Computed values

[r2SCAN-L] NiRhF6 (P312) (remark: doubtful: it includes the strain energy of another functional's geometry): formation energy from the elements = -1.79 eV per atom
[HSE06] Pb3S2Te (P-3m1), P3m1 order with 17% unlike pairs: formation energy from the elements = -0.50 eV per atom
[PBEsol] NiCoSi4 (R-3m): formation energy from the elements = -0.55 eV per atom
[HSE06] AuAgPd2In (R3m) (remark: doubtful: it includes the strain energy of another functional's geometry): formation energy from the elements = -0.16 eV per atom
[r2SCAN] AuAg₂In₂ (I4mm): formation energy from the elements = -0.06 eV per atom
[r2SCAN] MnCoZrSi₂ (I-4m2) (remark: doubtful): formation energy from the elements = -0.66 eV per atom
[TPSS] Cd₄SnSe₅ (R-3m) (remark: doubtful: it includes the strain energy of another functional's geometry): formation energy from the elements = -0.52 eV per atom
[rVV10] C5H13Cl3N2Zn (P21): formation energy from the elements = -0.43 eV per atom
[LDA] AgCo₄ (I4/m) (remark: doubtful: it includes the strain energy of another functional's geometry): formation energy from the elements = 0.29 eV per atom
[HSE06] BaGe2 (P-3m1) (remark: doubtful: it includes the strain energy of another functional's geometry): formation energy from the elements = -0.55 eV per atom
[vdW-DF-cx] Fe3Ni (Cmmm): formation energy from the elements = 0.02 eV per atom
[HSE06] Al6Ge5 (R-3c) (remark: doubtful: it includes the strain energy of another functional's geometry): formation energy from the elements = 0.02 eV per atom